compound  symmetry  case  method  result
B2 Fe1 Mn1  Amm2  +3% isotropic strain within the (001) plane  AM05  mean density of states in a window of roughly ±0.2 eV centred on E_F 0.566 states/eV per atom; mean Fermi velocity ⟨v_F⟩ 2.807 10⁵ m/s; spin polarization near the Fermi level -42.61 %; maximum site-projected spin moment 1.691 μ_B; strain energy per atom 23.67 meV per atom; mean in-plane normal stress in the tension-positive convention 15.54 GPa
C1 Ge3  P-4m2  -  GFN1-xTB (tight binding)  elastic modulus C44 50.20 GPa; Poisson's ratio (Hill) 0.290; Vickers hardness predicted by an empirical model 7.045 GPa; polycrystalline longitudinal elastic wave velocity v_l 5.497 km s⁻¹; polycrystalline shear wave velocity 2.989 km s⁻¹; Debye temperature from elastic constants 376.9 K
Cu2AgVTe4  P-42m  -  LDA  polycrystalline shear wave velocity 1.643 km s⁻¹; Debye temperature from elastic constants 186.2 K
As1 Li4 Na2 Sb1  Pmm2  -  HSE06  calculated VBM–CBM gap 1.16 eV
Ir4Ni2AlIn5  I4/mmm  -  MACE-MPA-0 (machine-learned potential)  lowest zone-centre optic mode frequency (negative when imaginary) 60.54 cm⁻¹
As4 Cu2 Mg2 Sr3  P-3m1  -  HSE06  mean atomic volume 23.6 A^3/atom
Cd4 S2 Se1 Te1  Pm  -  HSE06  ω_max(Γ) of the simulation cell 267.9 cm⁻¹; energy relative to the composition-weighted average of Cd4Se3Te and Cd4S3Te in their Pm forms -2.447 meV per atom
Zn2Al  Fm-3m  -  r²SCAN  mean atomic volume 17.6 A^3/atom